Hf$_{2}$NbTe (P4/mmm, tetragonal) / r2SCAN / mean Bader basin volume (Hf): 17.5 Å³ / mean Bader basin volume (Nb): 21.1 Å³ / mean Bader basin volume (Te): 27.2 Å³
ZnAs2 (P21/c) / r2SCAN / electrons per atom (filled shells, Zn 3d): 10 / band centre from the valence band top (filled shells, Zn 3d): -7.22 eV / electrons per atom (filled shells, As 4s): 1.7 / band centre from the valence band top (filled shells, As 4s): -11.20 eV / electrons per atom (filled shells, As 4p): 3.8 / band centre from the valence band top (filled shells, As 4p): -3.38 eV
Y$_{3}$Mg$_{3}$C (Fd$\bar{3}$m, cubic) / r2SCAN (remark: metallic, and in good metals electrons carry most of the heat) / bulk over shear modulus: 1.77 / longitudinal sound speed: 5.48 km/s / transverse sound speed: 3.11 km/s / mean sound speed: 3.46 km/s / Debye temperature: 361 K / minimum lattice thermal conductivity: 0.80 W/(m K)
Cs$_{4}$SrH$_{6}$ (R$\bar{3}$c, rhombohedral) / r2SCAN+rVV10 / electron density of states mass: 3.9 m_e / effective density of conduction states at 300 K: 1.9e+20 per cm³ / distance to the next conduction band: 0.10 eV / hole mass: 1.7 m_e / hole density of states mass: 2.1 m_e / effective density of valence states at 300 K: 7.5e+19 per cm³
Mg$_{2}$AgGe (P4/mmm, tetragonal) / r2SCAN / field gradient Vzz (Ge): -2.31 ×10²¹ V/m² / field gradient's asymmetry (Ge): 0.00 / quadrupole coupling size (Ge): 10.9 MHz / highest NQR line (Ge): 1.82 MHz
Hf$_{3}$PdPt$_{2}$In$_{2}$Al (Amm2, orthorhombic) / r2SCAN / volume: 18.6 Å³ per atom
MoMn$_{3}$Ni$_{12}$ (P4/mmm, tetragonal) / r2SCAN / nearest neighbours (Mn–Ni): 2.49 Å / nearest neighbours (Ni–Ni): 2.51 Å / nearest neighbours (Mo–Ni): 2.52 Å
AgSbSBr$_{2}$ (Cmcm, orthorhombic) / r2SCAN+rVV10 / mean Bader charge (Ag): 0.51 e / mean Bader charge (Sb): 1.32 e / mean Bader charge (S): -0.76 e / mean Bader charge (Br): -0.54 e